Computed values

LaAlO3 in Imma was studied in PBEsol, where its calculated largest energy gap near the Fermi level equals 3.730 eV and its calculated energy separation between the highest filled and lowest empty states equals 3.730 eV. Measurements on LaAlO3 (perovskite) find a band gap of 5.6 eV (d-state bandgap).
Within optB86b-vdW, the (11-20) facet of SnGe3 in R3m, no. 160 (H-terminated 8.3 Å slab) is found to have an IP of 4.5 eV.
Within r²SCAN, a neutral N interstitial in LaRh6Ge4 in P-6m2 (33-atom cell) is found to have a DOS near EF (about ±0.4 eV) of 0.404 states/eV per atom.
The (100) facet of Mg4Zr5 in I4/mmm, no. 139 (14.1-Å-thick slab) was studied in HSE12s, where its vacuum work function equals 3.3 eV.
Within PET-OMAD-S (machine-learned potential), Sb substituting for Al (site 1 of 2) in D022 TaAl3 in I4/mmm (1 in 27) is found to have an energy of substitution of 1.7 eV.
A (010) film of MgHgS2 (about 9 Å thick (on the ordered crystal's own axes), with Cd for the outermost Hg) was studied in HISS+SOC, where its calculated band gap equals 2.8 eV.
Within r²SCAN+rVV10, the (11-20) facet of YAgOSe in R-3m, no. 166 (9.9-Å-thick slab) is found to have a calculated lowest direct bandgap of 1.339 eV.
Within r²SCAN+SOC, the V_Ga^0 defect in Ga2Al in P4/mmm, no. 123 (54-atom simulation cell) is found to have a DOS near EF (about ±0.4 eV) of 0.371 states/eV per atom.
The (010) facet of InGaAl2P2Sb2 in Cm, no. 8 (4.1-Å-thick slab) was studied in r²SCAN, where its surface energy equals 0.4 J/m².
The Sc_i^0 defect in ScCr2AlO6 in R3, no. 146 (40-atom simulation cell) was studied in r²SCAN, where its maximum atomic displacement in the host lattice equals 0.335 angstrom.
The W_Ti defect (14-fold site) in Ti2Ni2Cu2InAl in P-4m2, no. 115 (1/8 substitution) was studied in r²SCAN, where its cell parameter a equals 4.240 angstrom, its lattice constant c equals 6.053 angstrom, its mean dopant-site bond length (CN = 14) equals 2.802 angstrom and its change in average atomic volume equals -0.201 %.
Within PBEsol, the Zr_Sc defect (site 1 of 2) in YSc3Sb4 in Cmmm, no. 65 (1/12 substitution) is found to have an energy of substitution of 0.5 eV.
Within HSE06, an isolated sheet of PbSnSSe in Pm, no. 6 (layer count 2) (remark: doubtful) is found to have an electron affinity (EA) of 4.9 eV.
Within HSE06, the (010) surface of Ag2Cu2TeO6 in C2/m (4.4 Å film) (remark: not the ground state) is found to have a surface energy of 0.8 J/m².
The Ga_V defect in LuVO4 in C2/c, no. 15 (1/4 substitution) was studied in HSE06, where its calculated largest energy gap near the Fermi level equals 2.071 eV, its calculated energy separation between the highest filled and lowest empty states equals 1.721 eV, its net spin magnetization integrated over the cell equals 2 μ_B and its largest local spin magnetic moment μ_spin equals 0.757 μ_B. Experiment gives undoped LuVO4 (I41/amd) a band gap of 3.8 eV (single crystal).
La2OSe2 in Cmcm was studied in PBEsol, where its cell volume per atom equals 24 Å^3/atom.